DFT results

(110) Cs<sub>2</sub>TlRuF<sub>6</sub> surface [Fm-3m, no. 225], t<sub>film</sub> = 9.8 Å | hybrid DFT (HSE06) | electron affinity χ 3.10 eV
KCaBrI2 [P21/m], (010) surface, 9.2 Å film | r²SCAN+D3(BJ) | electron affinity χ 1.91 eV
MoO2Cl2, F substituting for O (site 2 of 2) in a sheet, 1 in 8 | HSEsol | electron affinity χ 5.62 eV
ordered Ga<sub>0.5</sub>Al<sub>0.5</sub>N, film, in (010) orientation,, thickness ≈ 8 Å, In substituted for the outermost Ga | DFT (LDA) | electron affinity χ 2.63 eV